Computed values

Task: estimate the r²SCAN with HSE06 band edges result for the Mg self-interstitial (Mg_i) in spinel MgSc2S4 (remark: further charges may be stable).
Answer: number of unpaired electrons in the +2 charge state 0.00 and number of unpaired electrons in the +1 charge state 1